{"compound": "uncovered W(110) vs. NH2/NH-terminated amorphous Si3N4 (4.3 and 4.3 per nm² respectively)", "system": "initial uptake of bis(tert-butylimido)bis(dimethylamido)molybdenum after the inhibitor 3-hexyne (100 Pa; a layer with a one-molecule gap in each cell wherever it stays), precursor at 10 Pa", "method": "transition-state theory on optB88-vdW//r2SCAN+rVV10 (no better than guessing on published processes)", "remark": "r2SCAN+rVV10 missed its lab check on sticking probabilities; first steps on ideal surfaces, not a film's selectivity; one patch of a glass that a learned potential made; the limits are for a further step that takes 1 s or no time; the slab has a lower form; this approach missed its lab check on selectivity; uptake on W(110) is rough", "lower bound on log10(r_uptake on W(110) / r_uptake on Si3N4) at 150 °C": -52.7, "lower bound on log10(r_uptake on W(110) / r_uptake on Si3N4) at 250 °C": -42.9, "lower bound on log10(r_uptake on W(110) / r_uptake on Si3N4) at 350 °C": -36.3, "orders of magnitude by which uptake on W(110) is faster than on Si3N4 at 150 °C, upper limit": -41.4, "orders of magnitude by which uptake on W(110) is faster than on Si3N4 at 250 °C, upper limit": -33.7, "orders of magnitude by which uptake on W(110) is faster than on Si3N4 at 350 °C, upper limit": -28.5}